CoSbS3 (space group C2/m); HSE06 hybrid DFT; calculated bandgap 0.00 eV
K2Sc2As2O (space group #139); DFT-LDA; calculated bandgap 0.00 eV